Computed values

## ordered CaSe0.75S0.25 (space group P4/mmm, #123), electrons in the conduction band
HSE06 + SOC results
Seebeck coefficient S at T = 300 K and doping concentration 1e+18 cm⁻³: -490 μV/K
Seebeck coefficient S at T = 300 K and doping concentration 1e+19 cm⁻³: -294 μV/K
Seebeck coefficient S at T = 300 K and doping concentration 1e+20 cm⁻³: -120 μV/K
Seebeck coefficient S at T = 300 K and doping concentration 1e+21 cm⁻³: -30 μV/K

## BaF6Zr (space group P2_1/c, #14), electrons in the conduction band
HSE06 + SOC results
remark: The electrons are so heavy that they may hop rather than move in bands, which the calculation assumes
Seebeck coefficient S at T = 300 K and doping concentration 1e+18 cm⁻³: -696 μV/K
Seebeck coefficient S at T = 300 K and doping concentration 1e+19 cm⁻³: -497 μV/K
Seebeck coefficient S at T = 300 K and doping concentration 1e+20 cm⁻³: -301 μV/K
Seebeck coefficient S at T = 300 K and doping concentration 1e+21 cm⁻³: -121 μV/K

## L12 PbPt3, electrons in the conduction band
HSE06 + SOC results
Seebeck coefficient S at T = 300 K and doping concentration 1e+18 cm⁻³: 29 μV/K
Seebeck coefficient S at T = 300 K and doping concentration 1e+19 cm⁻³: 28 μV/K
Seebeck coefficient S at T = 300 K and doping concentration 1e+20 cm⁻³: 22 μV/K
Seebeck coefficient S at T = 300 K and doping concentration 1e+21 cm⁻³: -33 μV/K

## La3Ga3Al2SnO14 (space group P321), electrons
HSE06 + SOC results
Seebeck coefficient S at T = 300 K and doping concentration 1e+18 cm⁻³: -383 μV/K
Seebeck coefficient S at T = 300 K and doping concentration 1e+19 cm⁻³: -195 μV/K
Seebeck coefficient S at T = 300 K and doping concentration 1e+20 cm⁻³: -62 μV/K